DFT results

DFT (LDA) gives SnSiO4 [C2] (ε_biax = +2% in the (010) plane) a longest distance from Sn to its first shell of neighbours of 1.932 Å and a strain normal to the (010) plane of -1.306 %. WC gives MnTiCa2O6 [P4/mmm] (remark: not the ground state) a net moment of 0.30 μB/atom.